Formula, Symmetry, System, Method, net spin moment [Bohr magnetons per atom]
La3TiAl2O9, Cmmm, -, LAK, 0.07
CoPd3B2, Fmm2, on the lattice of CoNi3B2, DFT-PBE, 0.05